Calculated properties

Ca4ClF7 (Pm, #6) / r2SCAN+D3(BJ) (remark: doubtful: it includes the strain energy of another functional's geometry) / formation energy: -4.0 eV/atom